Calculated properties

H-doped InGaZnO4 (R3m, 1.56% of O sites, 7.7×10²⁰ cm⁻³), crystal with Ga and Zn in separate layers, periodic array of neutral dopants, site beside 1 Ga and 3 Zn, at the undoped r2SCAN lattice, no spin-orbit coupling by r²SCAN (remark: the same calculation in HSE06 missed its lab check) -> computed Eg(charged) − Eg(neutral) for the undoped host with as many extra electrons in jellium -0.001 eV, upward shift of the absorption onset energy (pristine host, same electron density, uniform neutralising background) 1.007 eV, optical mass of the pristine host at the same free-electron density with compensating jellium 0.390 m₀, unscreened plasma energy Ep of the undoped host with an equal conduction-electron density on a uniform positive background 1.65 eV
hydroxylated α-Al2O3(0001) with 15.3 × 10¹⁴ bridging OH cm⁻² and 1.5 × 10¹⁴ adsorbed HCl cm⁻², 1.37 nm² supercell by r²SCAN+rVV10 -> change in the vacuum level from the unmodified surface, with potentials aligned deep in the slab 1.93 eV
amorphous SiO2 with 4.1 OH per nm², reaction [C2F3O2]* + MoCl5 → Cl* + [C2F3O2]MoCl4 at a full inhibitor layer of CF3COOH (bound by CF3COOH + OH* → C2O2F3* + H2O; 3.4 per nm²), 1.45 nm² cell, gas at 10 Pa by transition-state theory on optB88-vdW//r²SCAN+rVV10 (remark: not checked against measurements; one patch of a glass that a learned potential made; the slab has a lower form; with estimated vibrations) -> Arrhenius activation energy at 400 °C, relative to the adsorbed state 1.71 eV, log10(k/s⁻¹) from the adsorbed state at 400 °C 0.4, log10 of the backward rate constant (s⁻¹) at 400 °C 4.2, log10 of the reactive sticking probability at 400 °C -12.0
4H-SiC (space group P6₃mc) in which As replaces 6.25% of the Si atoms (3.0×10²¹ cm⁻³), ordered neutral k-site dopants, 4 C neighbors, undoped-host lattice (r2SCAN), site sym. 3m, w/o SOC by r²SCAN (remark: not checked against measurements; another form is close in energy, and other methods may prefer it) -> free electrons per dopant 1
CO(ad) on Mo(110) precovered with the same species at an areal density of 8.9 nm⁻², supercell area of 1.12 nm² by rev-vdW-DF2 -> minimum bond length from adsorbed-species carbon to surface molybdenum 2.00 Å, minimum bond length from adsorbed-species oxygen to surface molybdenum 2.25 Å, internal C-O bond length of the adsorbate 1.24 Å
gaseous WF5(SH)⁺, doublet, cation of: pentafluoro(sulfanyl)tungsten by ωB97X-D3(BJ) -> zero-point vibrational energy 0.578 eV, ω_max (harmonic) 2696 1/cm
amorphous phase of InGaZnO4 (270 K/ps quench), Ga atom (bonded to 5 O; to 4 O without the defect; 2.95 Å from the defect) at interstitial H (charge -1; as a hydroxyl; nearest metals Zn at 2.6 Å, In at 2.7 Å, In at 2.7 Å, In at 2.7 Å and In at 2.9 Å) by HSE06 on r²SCAN geometries (remark: such values missed their lab check; a learned potential made the glass; it may ionize in a larger cell; metals trap two of the electrons, and in HSE06 such forms are almost never as stable as charge +1; the sign means little, as η is near 1) -> quadrupole interaction constant C_Q of the ⁷¹Ga nucleus -16.5 MHz
bond scission of adsorbed CFC(O)O that gives CC(O)O* and F* on ruthenium (0001) by harmonic transition-state theory on r²SCAN+rVV10//rev-vdW-DF2 (remark: the same calculation in rev-vdW-DF2 missed its lab check on barriers) -> log10 of the forward rate coefficient in s⁻¹ at 200 °C 9.6, log10 of the forward rate coefficient in s⁻¹ at 300 °C 10.2, log10 of the forward rate coefficient in s⁻¹ at 400 °C 10.7, log10 of the site-normalized backward rate constant in s⁻¹ at unit coverages, 300 °C -0.2
monoclinic ZrO2 (P21/c), interstitial O next to interstitial O, charge +1, spin 1/2, about C1 symmetry, nucleus: O with 3 Zr at 2.06 to 2.14 Å and 1 O at 2.28 Å, 2.28 Å from the atom with the most spin by HSE06 -> a_iso(¹⁷O) -23.5 MHz, ¹⁷O axial hyperfine parameter b with A∥ = a + 2b -18.2 MHz, CQ(¹⁷O) 1.11 MHz, asymmetry parameter η 0.27, atomic spin population (Voronoi partitioning) 0.104 electrons, integrated s spin density inside the atomic PAW sphere 0.004 electrons
diamond cubic Si (Fd-3m), B on Si's site next to interstitial O, charge -1, C1 but nearly Cs symmetry, local vibrational mode: the 4th highest of 5 by r²SCAN -> fraction of the mode's kinetic energy on a Si atom 1.61 Å from the defect's O atom 0.42, fraction of the mode's kinetic energy on a Si atom 1.62 Å from the defect's O atom 0.41, kinetic energy distribution (KED) fraction for the B atom in the defect 0.12
cleavage of the Ga–O bond by HBr in water for the Ga(OH)2(H2O)-OGa(OH)2(H2O) cluster model of Ga2O3, route starting with metal binding of the new group, in 1 M pre-associated etchant with 3 extra explicit solvent waters by LC-ωPBE-D3(BJ)/SMD//B3LYP-D4 (remark: this method missed its lab check; the change with temperature is unreliable; the metal has fewer neighbors than in many solids, so may react far more easily than its film; the metal may hold too few waters; ωB97M-V's barriers on metals are below measured ones; forms with a further bridge, which can be much lower, were left out) -> common logarithm of the transition-state theory (TST) rate per bond per second with 1 molar pre-associated etchant at 80 °C 7.1
Ru7B3 (P63mc, no. 186), at the r2SCAN equilibrium geometry by PBEsol + Boltzmann transport with a constant mean free path (remark: the same calculation in r2SCAN missed its lab check) -> apparent carrier conc. n_Hall at 295 K (from magnitude of avg. RH) 2.57 ×10²² cm⁻³, Hall mobility μH at 295 K per nanometer of mean free path 1.66 cm²/(V s)
near-interface oxygen vacancy in a-Al2O3/a-In3GaZn2O8, site with 1 Ga, 1 In and 1 Zn neighbors in amorphous In3GaZn2O8, 2.8 Å away from interface 2 by HSE06 (remark: one site in one model; one charge is only metastable; the glass itself may hold the carrier; includes a wider rearrangement of the stack; not converged with the cell's size; a lower structure may be missing; this method missed its lab check; includes rebonding) -> energy of the vertical +1 → +2 charge transition level measured from the valence band edge of amorphous In3GaZn2O8 1.11 eV, Franck-Condon relaxation energy in charge state +2 after the vertical transition from +1 1.98 eV, mass-weighted structural difference between the equilibrium geometries in charge states +2 and +1 44.5 amu^½ Å
Al-terminated CsCl-type NiAl(111) roughened by 0.5 monolayer of its own atoms on random lattice sites, sample-averaged (N = 2), 128 Å² surface area per cell by LAK + Boltzmann transport (remark: the same calculation in r2SCAN missed its lab check on pure metals) -> drift-momentum loss fraction 1 − p on electron scattering (specular = 0) 0.801, Δρ·d per surface, thick-film limit 12.70 μΩ cm nm
a-In–Ga–Zn–O with cation ratio In:Ga:Zn = 2:3:1, H atom (neighbours Ga at 1.69 Å (which has 4 O), In at 1.94 Å (5 O); nearest O at 2.55 and 2.56 Å) at an O vacancy holding one H (charge +1; as H on metal; the missing O was bonded to 1 In and 2 Ga; nearest metals Ga at 2.0 Å, In at 2.0 Å, Ga at 2.4 Å, Ga at 3.5 Å and Zn at 3.5 Å) by r²SCAN (remark: such values missed their lab check, which had only other elements; a learned potential made the glass) -> ²H quadrupolar coupling constant (C_Q) 0.066 MHz, electric field gradient asymmetry parameter 0.21
(Ca, Hf)-codoped w-AlN with Ca on 16.7% and Hf on 16.7% of cation sites, (0001) epitaxial film, -2% biaxial strain, alloy modeled by one Al32Ca8Hf8N48 SQS by PBEsol (remark: the same calculation in r2SCAN+rVV10 missed its lab check) -> kt² 6.4 %
vapor-phase SiF2 insertion into a bond of SiH3N(CH3)2 producing CH3N(CH3)SiH2SiHF2 by transition-state theory with Eckart tunneling on ωB97M-V//ωB97X-D3(BJ) (remark: this method missed its lab check on rates; may be far slower at low pressure) -> log10 k_HPL at 100 °C (k in cm³/molecule/s) -26.1, log10 k_HPL at 200 °C (k in cm³/molecule/s) -23.7, log10 k_HPL at 300 °C (k in cm³/molecule/s) -22.2, log10 k_HPL at 400 °C (k in cm³/molecule/s) -21.1
amorphous In-Zn-O with In:Zn = 5:1, In atom (bonded to 5 O and 1 H; to 6 O without the defect; 2.28 Å from the defect) at an O vacancy holding two H (charge +2; as one H on metal and a hydroxyl; the missing O was bonded to 3 In; nearest metals In at 2.1 Å, In at 2.1 Å, In at 2.3 Å, In at 3.4 Å and In at 3.6 Å) by r²SCAN (remark: such values missed their lab check, which had only other elements; a learned potential made the glass; includes a lasting rearrangement of the glass; the sign means little, as η is near 1) -> ¹¹⁵In quadrupole coupling C_Q (eQV_zz/h) 156 MHz, electric field gradient asymmetry parameter 0.94
reaction Al(N(CH3)2)2(Cp)* → Al(N(CH3)2)2* + (Cp)* on Al-terminated RuAl(100) by harmonic transition-state theory on RPBE//rev-vdW-DF2 -> log10 of the forward rate coefficient in s⁻¹ at 200 °C 11.2, log10 of the forward rate coefficient in s⁻¹ at 300 °C 11.8, log10 of the forward rate coefficient in s⁻¹ at 400 °C 12.2, log10 of the site-normalized backward rate constant in s⁻¹ at unit coverages, 300 °C 7.3, log10 γ at 300 °C, γ = reaction probability per gas-surface collision -1.0
gaseous CH3Cl, name: chloromethane by r²SCAN-D4//ωB97X-D3(BJ) (remark: this method's mean absolute error is over its lab check's limit) -> first vertical ionization energy 11.13 eV
In–Xe pair (neutral atoms, isolated), state: lowest found, energy reference: free atoms by scalar-relativistic PBE0 (remark: not checked against measurements) -> interaction energy at a separation of 1.4 Å 62.60 eV, interaction energy at a separation of 1.5 Å 44.06 eV, interaction energy at a separation of 1.6 Å 31.31 eV, interaction energy at a separation of 1.8 Å 16.06 eV, interaction energy at a separation of 2 Å 8.335 eV, interaction energy at a separation of 2.2 Å 4.346 eV
the reaction Ni(CH2CHCH2)Cp(g) + 2/3 Si3H8(g) → NiSi2(s) + CpH(g) + CH3CHCH2(g) + 5/3 H2(g) by r²SCAN+rVV10//rev-vdW-DF2 (remark: this method missed its lab check, putting depositions too far uphill) -> ZPE-uncorrected reaction energy (electronic energies only) -2.53 eV, ΔG at 200 °C with each gas at 1 bar -3.54 eV, ΔG at 300 °C with each gas at 1 bar -3.76 eV, ΔG at 400 °C with each gas at 1 bar -3.98 eV
the gas-phase dissociation TeCl(OEt) → TeCl + OEt by CCSD(T)//ωB97X-D3(BJ) (remark: not checked against measurements; a structure keeps a stray imaginary mode) -> BDE at 0 K 2.32 eV
surface reaction MoO2(ads) → MoO(ads) + O(ads) on the Mo/N-terminated (001) plane of β-Mo2N by RPBE//rev-vdW-DF2 -> barrier height from the adsorbed reactant to the transition state 1.85 eV